Computed values

Calculations on an In atom (bonded to 6 O at 2.15 to 2.27 Å) in amorphous InGaZnO4 of low density (4.75 g/cm³) (defect-free, quenched sample 1) with DFT-r2SCAN (remark: such values missed their lab check, which had only other elements; a learned potential made the glass) yield a quadrupole coupling C_Q of ¹¹⁵In of 159 MHz and a field-gradient asymmetry η of 0.88.